Calculated properties

We ran EAM (force field) on Al<sub>4</sub>CuTi<sub>5</sub> in P4/mmm, No. 123 and found that its modulus of rigidity (Hill average) is 25.78 GPa, its aggregate Young's modulus Y (VRH) is 69.56 GPa, its stiffness matrix element C11 is 134.2 GPa, its stiffness matrix element C12 is 44.73 GPa, its stiffness matrix element C13 is 64.96 GPa and its stiffness matrix element C33 is 83.66 GPa.
When GeLa<sub>4</sub>Mg<sub>3</sub> in P4/mmm, No. 123 is calculated with PET-OMAD-S (machine-learned potential), the modulus of rigidity (Hill average) is 13.82 GPa, the aggregate Young's modulus Y (VRH) is 37.13 GPa, the stiffness matrix element C11 is 50.78 GPa, the stiffness matrix element C12 is 44.89 GPa, the stiffness matrix element C13 is 33.23 GPa and the stiffness matrix element C33 is 40.78 GPa.
We ran BEEF-vdW on GaIn<sub>3</sub>P<sub>4</sub> in I-42m, No. 121 and found that its modulus of rigidity (Hill average) is 34.69 GPa, its aggregate Young's modulus Y (VRH) is 87.59 GPa, its stiffness matrix element C11 is 92.40 GPa, its stiffness matrix element C12 is 45.81 GPa and its stiffness matrix element C13 is 46.02 GPa.
We ran MACE-MPA-0 (machine-learned potential) on Ti10Mn8FeCo in I4/mmm and found that its modulus of rigidity (Hill average) is 72.70 GPa, its aggregate Young's modulus Y (VRH) is 190.9 GPa, its stiffness matrix element C11 is 261.5 GPa, its stiffness matrix element C12 is 152.4 GPa, its stiffness matrix element C13 is 97.80 GPa and its stiffness matrix element C33 is 309.6 GPa.